Simulation summary

Q: What does r2SCAN give for GeLa₂S₅ in P2₁/c?
A: The frequency of the highest polar LO mode is 433 1/cm.